Calculated properties

the (100) YNiSiN surface (P4/nmm, No. 129) (5.4 Å film) was studied in mBEEF (remark: doubtful), where its density of electronic states g(E) within roughly 0.2 eV on either side of the Fermi level equals 0.481 states/eV per atom.
the (111) VW surface (Fd-3m, No. 227) (14.1 Å film) was studied in DFT (PBEsol), where its density of electronic states g(E) within roughly 0.2 eV on either side of the Fermi level equals 0.905 states/eV per atom.
Within DFT (r2SCAN), a thin film exposing the (110) face of HfAuCuIn (about 9 Å thick, with Zn for the outermost Cu) is found to have a density of electronic states g(E) within roughly 0.2 eV on either side of the Fermi level of 0.291 states/eV per atom.
Within BLYP, a (10-10) film of Mg3Y3Ir2Au (about 13 Å thick (on the ordered crystal's own axes), with Sc for the outermost Y) is found to have a density of electronic states g(E) within roughly 0.2 eV on either side of the Fermi level of 0.627 states/eV per atom.
A sheet of Hf2VSnSe8 (P2/m) (1 layer) was studied in r2SCAN+D3(BJ) (remark: not the ground state), where its density of electronic states g(E) within roughly 0.2 eV on either side of the Fermi level equals 0.177 states/eV per atom and its spin polarization near E_F equals 55.69 %.
Cu4Al (P21/m) was studied in DFT-LDA, where its density of electronic states g(E) within roughly 0.2 eV on either side of the Fermi level equals 0.290 states/eV per atom.
the (110) Ir₃CuAl₄ surface (P4/mmm, No. 123) (10.5 Å film) was studied in DFT (r2SCAN) (remark: doubtful), where its density of electronic states g(E) within roughly 0.2 eV on either side of the Fermi level equals 0.349 states/eV per atom.
Within hybrid DFT (HSE06), a thin film exposing the (110) face of ZrNi₂Ga (about 8 Å thick, with Al for the outermost Ga) is found to have a density of electronic states g(E) within roughly 0.2 eV on either side of the Fermi level of 0.364 states/eV per atom.
The (110) surface of MgPd5Al4 (P4/mmm) (4.3 Å film) was studied in rev-vdW-DF2 (remark: doubtful), where its density of electronic states g(E) within roughly 0.2 eV on either side of the Fermi level equals 0.449 states/eV per atom.
Within r2SCAN+rVV10, the (001) CoTi₂S₄ surface (C2/m, No. 12) (15.3 Å film) is found to have a density of electronic states g(E) within roughly 0.2 eV on either side of the Fermi level of 0.568 states/eV per atom.
the (110) Zr₄MnRh₃ surface (P4/mmm, No. 123) (9.1 Å film) was studied in hybrid DFT (HSE06) (remark: doubtful), where its density of electronic states g(E) within roughly 0.2 eV on either side of the Fermi level equals 0.402 states/eV per atom.
the (100) H₂V₂O₅ surface (C2/m, No. 12) (11.9 Å film) was studied in r2SCAN+D3(BJ), where its density of electronic states g(E) within roughly 0.2 eV on either side of the Fermi level equals 0.396 states/eV per atom, its spin polarization near E_F equals 100 % and its maximum local spin moment equals 1.167 μB.
Within DFT (PBEsol), SrMgPdGe₂ (I-4m2, No. 119) is found to have a density of electronic states g(E) within roughly 0.2 eV on either side of the Fermi level of 0.336 states/eV per atom, a Voigt–Reuss–Hill shear modulus of 43.02 GPa, an E_Hill of 107.8 GPa, a c11 of 121.2 GPa, a c12 of 36.81 GPa and a c13 of 51.04 GPa.
the (110) Ti₂WCu surface (P4/mmm, No. 123) (4.5 Å film) was studied in hybrid DFT (HSE06), where its density of electronic states g(E) within roughly 0.2 eV on either side of the Fermi level equals 0.641 states/eV per atom.
Within r2SCAN+SOC, Nb₅Te (Cmmm, No. 65) is found to have a density of electronic states g(E) within roughly 0.2 eV on either side of the Fermi level of 0.638 states/eV per atom.
Within DFT (r2SCAN), the (010) surface of Au7Ag5 (C2/m) (4.3 Å film) is found to have a density of electronic states g(E) within roughly 0.2 eV on either side of the Fermi level of 0.265 states/eV per atom.
Within TM, the (100) surface of Rb2CrCl4 (I4/mmm) (12.4 Å film) is found to have a density of electronic states g(E) within roughly 0.2 eV on either side of the Fermi level of 0.107 states/eV per atom, a spin polarization near E_F of 100 % and a maximum local spin moment of 3.778 μB.
the (110) manganese mononitride surface (I4/m, No. 87) (10.5 Å film) was studied in DFT (r2SCAN), where its density of electronic states g(E) within roughly 0.2 eV on either side of the Fermi level equals 0.712 states/eV per atom.
The (10-11) surface of Pt3Al2 (P63/mmc) (8.8 Å film) was studied in vdW-DF2, where its density of electronic states g(E) within roughly 0.2 eV on either side of the Fermi level equals 0.346 states/eV per atom.
Within rVV10, a two-dimensional crystal of zirconium monochloride (P-3m1, No. 164) (3 layers) is found to have a density of electronic states g(E) within roughly 0.2 eV on either side of the Fermi level of 0.569 states/eV per atom.
Within r2SCAN+rVV10, the (110) MnCo₄ surface (I4/m, No. 87) (7.7 Å film) is found to have a density of electronic states g(E) within roughly 0.2 eV on either side of the Fermi level of 0.750 states/eV per atom, a spin polarization near E_F of -59.02 % and a maximum local spin moment of 3.550 μB.
Within DFT (r2SCAN), the (11-20) Co₃Cu₅ surface (R-3m, No. 166) (3.7 Å film) is found to have a density of electronic states g(E) within roughly 0.2 eV on either side of the Fermi level of 0.575 states/eV per atom and a maximum local spin moment of 2.094 μB.
Ba₂In₂Bi₂P (C2/m, No. 12) was studied in hybrid DFT (HSE06), where its density of electronic states g(E) within roughly 0.2 eV on either side of the Fermi level equals 0.233 states/eV per atom.
The (110) surface of NiSe (P42/mnm) (9.1 Å film) was studied in DFT (PBEsol), where its density of electronic states g(E) within roughly 0.2 eV on either side of the Fermi level equals 0.868 states/eV per atom.